Computed values

| Formula | Space group | System | Method | Result |
|---|---|---|---|---|
| MoS3Se5W3 | P3m1 | P incorporated on the Se sublattice (site 1 of 5), 1 of 15 replaced | rev-vdW-DF2 | cell parameter a 3.252 angstrom; unit-cell parameter c 25.43 angstrom; ⟨dNN⟩ (dopant site, 3-fold coordination) 2.434 angstrom; ΔV_atom/V_atom -0.748 % |
| Hf2PtV | P4/mmm | - | r²SCAN | cell parameter a 3.286 angstrom; unit-cell parameter c 6.520 angstrom; calculated density 14.22 g cm⁻³; nearest-neighbor distance averaged over all atoms 2.830 angstrom; smallest interatomic separation 2.821 angstrom |
| In2Ga2SSe3 | Pm | - | r2SCAN+D3(BJ) | cell parameter a 6.662 angstrom; unit-cell parameter b 3.820 angstrom; unit-cell parameter c 8.508 angstrom; calculated density 5.064 g cm⁻³; nearest-neighbor distance averaged over all atoms 2.460 angstrom; cell angle beta (conventional cell) 104.9 degrees |
| MgCu2SiS4 | Pmn21 | Rh substituting for Cu, 1 in 8 | r²SCAN | cell parameter a 7.531 angstrom; unit-cell parameter b 6.421 angstrom; unit-cell parameter c 6.200 angstrom; ⟨dNN⟩ (dopant site, 4-fold coordination) 2.401 angstrom; ΔV_atom/V_atom 0.525 % |
| RbLi2SbSe4 | I-42m | - | r²SCAN | cell parameter a 7.150 angstrom; unit-cell parameter c 8.977 angstrom |
| ScHf2Pt2 | P4/mbm | Mg substituting for Sc, 1 in 6 | r²SCAN | cell parameter a 7.561 angstrom; unit-cell parameter c 3.396 angstrom; ⟨dNN⟩ (dopant site, 14-fold coordination) 3.177 angstrom; ΔV_atom/V_atom -0.369 % |
| Mg2O4Si | I-42d | - | HSE | cell parameter a 6.956 angstrom; unit-cell parameter c 6.501 angstrom |
| Co2PtRuSi2 | P4mm | - | GGA-PBEsol | cell parameter a 2.782 angstrom; unit-cell parameter c 9.121 angstrom; calculated density 11.06 g cm⁻³; nearest-neighbor distance averaged over all atoms 2.411 angstrom; mean interatomic distance between platinum and its 14 nearest neighbouring atoms 2.808 angstrom |
| PPdSc | Pnma | - | r²SCAN | cell parameter a 6.584 angstrom; unit-cell parameter b 3.827 angstrom; unit-cell parameter c 7.513 angstrom |
| MoS8VW2 | Imm2 | - | r2SCAN+D3(BJ) | cell parameter a 3.169 angstrom; unit-cell parameter b 24.33 angstrom; unit-cell parameter c 5.496 angstrom |
| BMg2N3Zn | P63/mmc | - | r²SCAN | cell parameter a 3.444 angstrom; unit-cell parameter c 16.48 angstrom |
| LaPt2ScZr | F222 | - | r²SCAN | cell parameter a 6.487 angstrom; unit-cell parameter b 6.490 angstrom; unit-cell parameter c 10.99 angstrom; calculated density 9.546 g cm⁻³; nearest-neighbor distance averaged over all atoms 2.844 angstrom; mean interatomic distance between zirconium and its 4 nearest neighbouring atoms 2.698 angstrom |